First-principles data

Task: estimate the DFT (r2SCAN) result for Fe on the Ta site in a sheet of Hf1 S3 Se1 Ta1 (1 in 6).
Answer: energy of substitution 2.13 eV

Task: estimate the BEEF-vdW result for Ag on the Pd site in Hf1 Pd1 (space group Cmcm, orthorhombic) (1 in 12) (remark: doubtful: it includes the strain energy of another functional's geometry).
Answer: energy of substitution 1.70 eV

Q: What does DFT (r2SCAN) give for the (001) surface of BaY3Ru (space group Pmma) (19.9 Å film)?
A: The surface formation energy is 0.59 J m⁻².

Task: estimate the DFT (r2SCAN) result for the Mo2 Rh1 Ti2(110) surface (space group I4/mmm, tetragonal) (8.8 Å film).
Answer: average nearest-neighbor distance 2.588 angstrom, extent of the slab's atomic coordinates along the surface normal 6.577 angstrom and shortest interatomic distance 2.514 angstrom

Task: estimate the DFT (r2SCAN) result for Hf6 In2 Pt1 (space group P-62m, hexagonal).
Answer: lattice parameter a 8.067 angstrom and cell parameter along the c axis 3.416 angstrom

Q: What does DFT-LDA give for Hf on the Ti site (14-fold site) in Al1 Ru5 Ti4 (space group P4/mmm, tetragonal) (25% Hf)?
A: The density of states within about 0.4 eV of the Fermi energy is 0.302 states/eV per atom.

Q: What does vdW-DF give for a neutral As vacancy defect (site 2 of 3) in Al1 As3 Ga4 N2 (space group R3m, rhombohedral) (30-atom cell, from the pure elements) (remark: doubtful: it includes the strain energy of another functional's geometry)?
A: The formation enthalpy is 0.37 eV.

Task: estimate the SOGGA result for Ta on the Ti site in gamma-titanium monoaluminide (space group P4/mmm, tetragonal) (1 in 16).
Answer: energy of substitution 0.30 eV